First-principles data

PBEsol ΔSCF on r2SCAN+rVV10 geometries gives a Si atom (in H4NSi; bonded to 2 H and N, and to N of the surface) of the adsorbed product of the step N-SiH2I* + NH3 → N-SiH2(NH2)* + HI (earlier: SiH2I2 binds at N-H and loses I as HI) on NH$_{2}$- and NH-covered beta-phase Si$_{3}$N$_{4}$(0001) (6.0 and 6.0 per nm², respectively) (surface concentration Γ = 0.67 nm⁻²) (remark: not checked against measurements; the product may have lower forms) a ΔBE(Si 2p3/2) vs. Si bonded to 2 H and 2 I in SiH$_{2}$I$_{2}$(g) of -2.68 eV.